Calculations on the gas-phase reaction SiMe3(NEt2) → SiHMe3 + EtN=CHMe with transition-state theory on ωB97M(2)//PBE0-D3(BJ) (remark: not checked against measurements) yield a log10 of the high-pressure-limit rate constant in s⁻¹ at 200 °C of -24.7, a log10 of the high-pressure-limit rate constant in s⁻¹ at 300 °C of -18.1 and a log10 of the high-pressure-limit rate constant in s⁻¹ at 400 °C of -13.5.
Calculations on the aqueous cleavage of the B-O bond of B(OH)2-OSi(OH)3 (a cluster model of borosilicate glass) by H3PO4 with H3O⁺ (3 further explicit waters, etchant at 1 mol/L, its parts already together, associative path) with ωB97M-V/SMD//B3LYP-D4 (remark: this method missed its lab check) yield a contribution of the gas-phase electronic energy to Δ‡G at T = 25 °C of -64.6 kJ mol⁻¹, a continuum solvation correction ΔΔG_solv to the free-energy barrier at 25 °C of 48.9 kJ mol⁻¹, a ΔZPE‡ at 25 °C of 9.7 kJ mol⁻¹, a finite-temperature enthalpy correction to the Gibbs free energy barrier (without ZPVE) at 25 °C of -3.4 kJ mol⁻¹ and an activation entropy term −TΔS‡ at 25 °C of 64.3 kJ mol⁻¹.
Calculations on the transition state in the aqueous cleavage of the Si-O bond of Si(OSiH3)2(CH3)-OSiH3 (a cluster model of a low-k organosilicate) by HF with H3O⁺ (3 further explicit waters, etchant at 1 mol/L, its parts already together, direct path with no adduct; at this point: Si-F forms, Si-O breaks and 3 H transfers) with ωB97M-V/SMD//B3LYP-D4 yield a WBI(Si–O_leaving) of 0.54, an intrinsic atomic orbital (IAO) charge on the Si center of 1.79 e, an IAO partial charge of the leaving oxygen atom of -0.97 e and a Si-F WBO (bond being formed) of 0.23.
With harmonic transition-state theory on rev-vdW-DF2, we obtain for the reaction MoH2Cp2* + H* → MoH2(Cp)* + CpH* on Mo(110) precovered with 11.4 H per nm² (slab cell with a surface area of 1.75 nm²) (remark: this method missed its lab check on clean surfaces' barriers; an adsorbed state may be short-lived; the barrier may be far too high, as the path may not begin at the reactant's lowest pose; the barrier may be too low, as DFT didn't follow the whole path; DFT didn't follow the whole path; may be too fast, as any rise to the separated fragments isn't counted) a base-10 logarithm of the per-site forward rate constant in s⁻¹ at 200 °C and unit coverages of -5.5, a base-10 logarithm of the per-site forward rate constant in s⁻¹ at 300 °C and unit coverages of -2.2 and a base-10 logarithm of the per-site forward rate constant in s⁻¹ at 400 °C and unit coverages of 0.1.
Calculations on wz-GaN alloyed with P at an anion fraction of 4.17% (Ga₄₈P₂N₄₆ periodic cell, no epitaxial constraint, relaxed lattice) with HSE06 (remark: not checked against measurements) yield a piezoelectrically stiffened longitudinal sound velocity along the c axis of 8.08 km/s.
With HSE06 (partly with r2SCAN force constants) + T-matrix and Boltzmann transport, we obtain for a hydrogen dopant on a phosphorus site (HP) in cubic AlP (1×10²⁰ cm⁻³ defects in the +2 charge state, H displaced from the lattice site on relaxation, without phonon–carrier scattering) (remark: the same calculation in r2SCAN missed its lab check on dopants that give free carriers; the defect's scattering is probably a little low) an avg. phonon-defect relaxation rate 1/τ_def (f = 1 THz) of 0.52 ns⁻¹, an avg. phonon-defect relaxation rate 1/τ_def (f = 1.5 THz) of 3.0 ns⁻¹, an avg. phonon-defect relaxation rate 1/τ_def (f = 2 THz) of 12 ns⁻¹, an avg. phonon-defect relaxation rate 1/τ_def (f = 3 THz) of 120 ns⁻¹, an avg. phonon-defect relaxation rate 1/τ_def (f = 4 THz) of 140 ns⁻¹ and an avg. phonon-defect relaxation rate 1/τ_def (f = 6 THz) of 110 ns⁻¹.
Calculations on gaseous HfCpMe3 (name: (cyclopentadienyl)trimethylhafnium) with binary-encounter-Bethe (BEB) theory on Hartree-Fock orbitals with an ωB97M-V threshold (remark: not checked against measurements; Hartree-Fock's electronic state may differ from DFT's) yield an electron-impact total ionization cross section (TICS) at 70 eV of 24.1 Å², an electron-impact total ionization cross section (TICS) at 100 eV of 23.3 Å², an electron-impact total ionization cross section (TICS) at 200 eV of 18.3 Å², an electron-impact total ionization cross section (TICS) at 500 eV of 10.7 Å² and an electron-impact total ionization cross section (TICS) at 1000 eV of 6.46 Å².
With r2SCAN+rVV10//rev-vdW-DF2, we obtain for Mo((CH3)3CN)2(NH) adsorbed on Mo/N-terminated β-Mo2N(001) (remark: the same calculation in rev-vdW-DF2 missed its lab check) a reaction energy to form it from solid molybdenum and gaseous CH₄, NH₃ and H₂ of 3.22 eV.
Calculations on an In atom (bonded to 5 O at 2.06 to 2.31 Å) in amorphous phase of In-Ga-Zn-O with 5:1:3 cation stoichiometry (quenched structure 3, no defects) with r2SCAN with semicore states (remark: such values missed their lab check, which had only other elements; a learned potential made the glass) yield a C_Q (e²qQ/h) of ¹¹⁵In of 356 MHz.
Calculations on interfacial Mg in the Rh(111)/Al₂O₃(0001) coincidence interface (alpha polymorph of Al₂O₃, Al-terminated) (ground-state solute site, one solute per 0.75 nm² of interface, lattice-matched at 3:1 surface cells with a 30° twist, Al₂O₃ strained by -2.2% and -2.2%) with r2SCAN (remark: an idealized interface, with no sites tried inside the Al2O3; a lower structure may exist; a lower, rearranged form isn't counted; the host has moments that may be an artifact) yield a nearest O neighbor distance of the Mg solute of 2.09 angstrom, a nearest Al neighbor distance of the Mg solute of 2.61 angstrom, a nearest Rh neighbor distance of the Mg solute of 2.61 angstrom, a net atomic charge of the Mg solute (Bader) of 1.63 e and a Mg solute Voronoi volume of 13.9 Å³.
With transition-state theory on PBE0-D3(BJ), we obtain for the gas-phase reaction Pt(MeCp)Me3 + NH3 → Pt(MeCp)Me2(NH2) + CH4 (remark: not checked against measurements; the barrier from the reactants' complex may be much higher) a log10(k′/s⁻¹), with k′ the pseudo-first-order rate constant at 100 Pa co-reactant and 200 °C of -18.2, a log10(k′/s⁻¹), with k′ the pseudo-first-order rate constant at 100 Pa co-reactant and 300 °C of -14.6 and a log10(k′/s⁻¹), with k′ the pseudo-first-order rate constant at 100 Pa co-reactant and 400 °C of -12.0.
With rev-vdW-DF2, we obtain for substitutional Zn at a site 3.1 Å below the W(100) surface a vertical position of Zn above the clean surface's outermost atoms of -3.11 angstrom, an off-center displacement of Zn of 0.04 angstrom, a nearest Zn–W separation of 2.71 angstrom, a net Bader charge of Zn of 0.02 e and a largest host-lattice atomic displacement u_max of 0.08 angstrom.
With r2SCAN+rVV10, we obtain for orthorhombic Pca2_1 Hf₀.₅Zr₀.₅O₂:Al (6.25% of cation sites) with compensating vacancies on 1.56% and additional uncompensated vacancies on 3.12% of the O sites (relaxed lattice parameters and positions (zero stress), one Hf₁₅Zr₁₅Al₂O₆₁ SQS, no configurational averaging) an ECN(Al) of 5.0, an average bond distance of Al to its bonded neighbors of 1.906 angstrom, an ECN(Hf) of 6.4, an average bond distance of Hf to its bonded neighbors of 2.125 angstrom, an ECN(Zr) of 6.4 and an average bond distance of Zr to its bonded neighbors of 2.137 angstrom.
With RPBE//rev-vdW-DF2, we obtain for Cl loss from SiHCl₂* to give SiHCl* and Cl* on the Si-terminated (210) facet of TiSi (axis convention b < c < a) (remark: not checked against measurements) a reaction energy with each species adsorbed separately of -0.14 eV.
Calculations on the gas-phase reaction Hf(NCO)4 → Hf(NCO)3 + NCO with ωB97M-V//PBE0-D3(BJ) (remark: not checked against measurements) yield a BDE_298 of 525.4 kJ mol⁻¹, a free energy change ΔG for the reaction at 298 K, 1 bar of 471 kJ mol⁻¹, a free energy change ΔG for the reaction at 500 K, 1 bar of 432 kJ mol⁻¹ and a free energy change ΔG for the reaction at 700 K, 1 bar of 394 kJ mol⁻¹.
Calculations on the gas-phase silylation Ru(Me-amd)2(CO)2 + Si2H6 → Ru(Me-amd)(SiH3)(CO)2 + SiH3N(C(CH3)(NCH3))(CH3) (Me-amd: N,N'-dimethylacetamidinate) with PW6B95-D3(BJ)//ωB97X-D3(BJ) (ωB97X-V for some structures) (remark: not checked against measurements) yield a heat of reaction ΔH at 298 K of -45.4 kJ mol⁻¹.
Calculations on subsurface interstitial C under the Rh(100) surface (1.7 C atoms/nm², most stable site up to 2.15 Å deep) with RPBE on rescaled rev-vdW-DF2 geometries (remark: the same calculation in rev-vdW-DF2 missed its lab check on pure metals) yield a C absorption energy relative to CH₄(g) − 2 H₂(g) (negative if exothermic) of 2.23 eV and a relative energy vs. surface C of 1.29 eV.
With RPBE//rev-vdW-DF2, we obtain for the reaction CCCHCCF* → CCCHCC* + F* on Al-terminated θ-CuAl2(001) (remark: not checked against measurements) a reaction energy with each species adsorbed separately of -1.42 eV.
With ωB97X-D3(BJ), we obtain for gaseous Hf(NHMe)(OMe)3⁻ (doublet, anion of: trimethoxo(methylamido)hafnium) (remark: the ion is at best metastable) a zero-point energy of 4.790 eV.
With r2SCAN, we obtain for C on O's site next to Zr on Hf's site in monoclinic HfO2 (space group P21/c) (charge +4, at a 3-fold site of O, C1 symmetry, local vibrational mode: the 3rd highest of 3) (remark: its lab check passed, but had no case like this; may lie within the host's longitudinal optical band) a ν_harm of 858 cm-1 and a harmonic frequency with ¹³C substituted for ¹²C at the defect C atom of 854 cm-1.
Calculations on the reaction CH* + O* → OH* + C* on Ru(10-11) with optB88-vdW//rev-vdW-DF2 (remark: not checked against measurements) yield a reaction energy with each species adsorbed separately of 0.52 eV.
Calculations on rutile-structured TiO₂ with Ti-site co-substitution of 3 Ga and 3 Ta per 8-f.u. supercell (a single stress-free quasirandom cell of Imm2 symmetry, ideal rutile axes ordered so that a ≤ b) with PBEsol on r2SCAN+rVV10 geometries (remark: this method missed its lab check) yield an ion-clamped dielectric constant in the a direction of 5.48, a relative permittivity at optical frequencies for E ∥ b of 5.48 and an optical dielectric constant along the c axis of 5.93.
Calculations on CH3CH2CH2 adsorbed on Si-terminated NiSi2(111) with rev-vdW-DF2 yield a q_Bader(ads) of -0.60 e, a ΔΦ upon adsorption (1 adsorbate per 1.15 nm²) of -0.23 eV and a top harmonic vibrational frequency of the adsorbed species of 3007 cm-1.
With scalar-relativistic PBE0, we obtain for a pair of neutral K and Re atoms in vacuum (lowest electronic state found, relative to the separated-atom limit) (remark: not checked against measurements; lacks spin-orbit coupling, which matters here) an energy relative to the separated atoms at R = 1 Å of 142.9 eV, an energy relative to the separated atoms at R = 1.1 Å of 91.75 eV, an energy relative to the separated atoms at R = 1.2 Å of 60.23 eV, an energy relative to the separated atoms at R = 1.3 Å of 40.17 eV, an energy relative to the separated atoms at R = 1.4 Å of 26.83 eV and an energy relative to the separated atoms at R = 1.5 Å of 17.83 eV.
Calculations on the gas-phase dissociative electron attachment e⁻ + LaCl2Br → LaClBr + Cl⁻ with CCSD(T)//ωB97X-D3(BJ) (remark: not checked against measurements) yield a reaction threshold energy from thermochemistry at 0 K of 1.77 eV.
With r2SCAN+rVV10, we obtain for the reaction [C2H3O2]* + MoOF4 → F* + [C2H3O2]MoOF3 at a full inhibitor layer of acetic acid (bound by AcOH + NH2* → C2H3O2* + NH3; 4.3 per nm²) on a-Si₃N₄ with 4.3 NH₂/nm² and 4.3 NH/nm² (in-plane cell area 1.16 nm²) (remark: not checked against measurements; its edge-sharing tetrahedra may be unusually reactive; its electronic state is in doubt; one patch of a glass that a learned potential made; the by-product is still bonded; the slab has a lower form) a ΔE (separated reactants → intermediate with by-product still attached) of 0.54 eV.
Calculations on gaseous WF2Cl3⁺ (singlet, cation of: trichlorodifluorotungsten) with ωB97X-D3(BJ) yield a W partial atomic charge (Hirshfeld) of 0.85 e, a Hirshfeld atomic charge of each F of -0.11 e and a Hirshfeld atomic charge of each Cl of 0.13 e.
With scalar-relativistic r2SCAN, we obtain for a pair of neutral Ar and Ta atoms in vacuum (sign convention: + for a positive Ta end, state: lowest found) an electric dipole moment μ(r = 2.2 Å) of -1.90 D, an electric dipole moment μ(r = 2.4 Å) of -2.47 D, an electric dipole moment μ(r = 2.6 Å) of -2.23 D, an electric dipole moment μ(r = 2.8 Å) of -1.86 D, an electric dipole moment μ(r = 3 Å) of -1.46 D and an electric dipole moment μ(r = 3.25 Å) of -1.02 D.
With r2SCAN+rVV10 on rescaled rev-vdW-DF2 geometries, we obtain for substitutional W at a site 4.5 Å below the Ti(0001) surface (remark: the same calculation in rev-vdW-DF2 missed its lab check on pure metals; magnetic, but relaxed without spin) a formation energy of substitutional W on the Ti site (referenced to the elemental solids) of 0.77 eV.
With optB88-vdW//rev-vdW-DF2, we obtain for NH₂-covered Ir(111) (slab cell with a surface area of 1.03 nm²) an E_form per adsorbate (mean, 1.0 nm⁻², reference states NH₃(g), H₂(g)) of -0.47 eV, an E_form per adsorbate (mean, 3.9 nm⁻², reference states NH₃(g), H₂(g)) of -0.34 eV, an E_form per adsorbate (mean, 5.8 nm⁻², reference states NH₃(g), H₂(g)) of -0.25 eV, an E_form per adsorbate (mean, 7.8 nm⁻², reference states NH₃(g), H₂(g)) of -0.17 eV, an E_form per adsorbate (mean, 9.7 nm⁻², reference states NH₃(g), H₂(g)) of -0.09 eV and an E_form per adsorbate (mean, 11.6 nm⁻², reference states NH₃(g), H₂(g)) of -0.06 eV.
With r2SCAN+rVV10, we obtain for one Ir atom on free-standing graphene with a divacancy whose 4 rim atoms each carry one H (at its deepest site) (remark: a lower state that displaces an atom of the sheet isn't counted) an out-of-plane distance from the center plane of the sheet of 0.54 angstrom, a net Bader charge of Ir of 0.49 e, a Hirshfeld magnetic moment of Ir of 0.00 μ_B, a N↑ − N↓ of 0 μ_B, a minimum Ir–H distance of 1.74 angstrom and a minimum Ir–C distance of 2.05 angstrom.
With LAK + Boltzmann transport with a constant mean free path, we obtain for LuPdGa (space group Pnma) (r2SCAN structure, axes b < a < c) (remark: the same calculation in r2SCAN missed its lab check; a component's sign depends on the scattering that is assumed; may not be converged; so anisotropic that a polycrystal's value can lie far from the mean) an ordinary Hall effect (OHE) coefficient in a weak a-axis magnetic field at 295 K (negative for electrons) of 0.832 ×10⁻¹⁰ m³/C, an initial slope dρ_H/dB of the ordinary Hall resistivity for B ∥ b at 295 K (negative if electron-like) of 0.047 ×10⁻¹⁰ m³/C, a weak-field ordinary Hall constant at 295 K for a c-axis field (positive if hole-like) of -0.426 ×10⁻¹⁰ m³/C and an ordinary Hall coefficient R0 in the weak-field limit at 295 K, averaged over directions (negative for electron-like carriers) of 0.151 ×10⁻¹⁰ m³/C.